First-principles data

The (11-20) facet of zirconium sulfocarbide MAX phase (P63/mmc, #194) (8.5 Å thin film) was studied in LDA (remark: doubtful: it includes the strain energy of another functional's geometry), where its surface energy per unit area equals 2.7 J m-2.
The (11-20) facet of titanium monoarsenide (P63/mmc, #194) (9.1 Å thin film) was studied in PBE, where its surface energy per unit area equals 1.4 J m-2.
The (001) surface of Pt2Mo-type VNi2 (Immm) (11.3 Å film) was studied in PBEsol, where its surface energy per unit area equals 3.1 J m-2.
Within PBE, the (100) facet of ZrSi3O8 (Cmmm, #65) (9.1 Å thin film) (remark: doubtful: it includes the strain energy of another functional's geometry) is found to have a surface energy per unit area of 0.9 J m-2.
The (010) surface of HfTiO4 (Pc) (4.9 Å film) was studied in MACE-MPA-0+D3(BJ) (machine-learned potential), where its surface energy per unit area equals 1.0 J m-2.
Within MACE-MPA-0 (machine-learned potential), the (110) facet of titanium(IV) oxide-B (10.6 Å thin film) is found to have a surface energy per unit area of 0.6 J m-2. Experimentally, TiO2 (rutile, P42/mnm) has a mean surface energy of 2.2 J/m² (calorimetry).
The (110) facet of indium monophosphide (6.2 Å thin film) was studied in PW91 (remark: doubtful: it includes the strain energy of another functional's geometry), where its surface energy per unit area equals 0.6 J m-2. When it is measured, the surface energy is 0.86 J/m² ((110) face, fracture surface energy).
Within LDA, the (001) facet of rock-salt stannous telluride (Fm-3m, #225) (18.9 Å thin film) (remark: doubtful: it includes the strain energy of another functional's geometry) is found to have a surface energy per unit area of 0.3 J m-2.
Within PBEsol, the (100) facet of diindium trioxide (C2/m, #12) (17.4 Å thin film) is found to have a surface energy per unit area of 0.9 J m-2.
The (11-20) facet of MgCdZnTe3 (P3m1, #156) (6.8 Å thin film) was studied in PBEsol+D3 (remark: doubtful: it includes the strain energy of another functional's geometry), where its surface energy per unit area equals 0.5 J m-2.
The (001) facet of cubic strontium disilicide (4.9 Å thin film) was studied in AM05 (remark: doubtful: it includes the strain energy of another functional's geometry), where its surface energy per unit area equals 0.9 J m-2.
The (111) surface of bcc Fe (Im-3m) (8.1 Å film) was studied in revPBE (remark: doubtful: it includes the strain energy of another functional's geometry), where its surface energy per unit area equals 2.6 J m-2. Experimentally, Fe (bcc, Im-3m) has a mean surface energy of 2.1 J/m².
The (100) facet of BaSrHf2O6 (I-42m, #121) (11.6 Å thin film) was studied in PBEsol, where its surface energy per unit area equals 1.3 J m-2.
The (11-20) facet of CoNi2Si6 (P-3m1, #164) (7.6 Å thin film) was studied in PBE, where its surface energy per unit area equals 1.3 J m-2.
The (110) facet of VCoSi (F-43m, #216) (11.5 Å thin film) was studied in PBEsol (remark: doubtful: it includes the strain energy of another functional's geometry), where its surface energy per unit area equals 3.1 J m-2.
Within PBEsol, the (100) facet of Ti5NbN6 (C2/m, #12) (9.0 Å thin film) is found to have a surface energy per unit area of 2.8 J m-2.
The (100) facet of ZrCuSiAs (P4/nmm, #129) (7.3 Å thin film) was studied in r2SCAN (remark: doubtful: it includes the strain energy of another functional's geometry), where its surface energy per unit area equals 1.7 J m-2.
Within LDA, the (110) facet of Al2Ru (Fm-3m, #225) (6.1 Å thin film) is found to have a surface energy per unit area of 1.7 J m-2.
The (010) facet of CoNiGeSi (Pmc21, #26) (17.3 Å thin film) was studied in r2SCAN, where its surface energy per unit area equals 2.3 J m-2.
Within PBEsol, the (010) surface of YTaO4 (P2/c) (10.7 Å film) (remark: doubtful: it includes the strain energy of another functional's geometry) is found to have a surface energy per unit area of 0.8 J m-2.
The (010) facet of GaBO2S (Ima2, #46) (9.0 Å thin film) was studied in PBEsol, where its surface energy per unit area equals 0.5 J m-2.
The (0001) surface of Rb3Bi (P63/mmc) (11.6 Å film) was studied in revPBE+D3(BJ) (remark: doubtful: it includes the strain energy of another functional's geometry), where its surface energy per unit area equals 0.2 J m-2.
Within LDA, the (11-20) facet of antimony arsenide (R3m, #160) (4.0 Å thin film) is found to have a surface energy per unit area of 0.4 J m-2.
The (100) surface of Ti2SiGe (C2/m) (8.7 Å film) was studied in PBE (remark: doubtful: it includes the strain energy of another functional's geometry), where its surface energy per unit area equals 1.0 J m-2.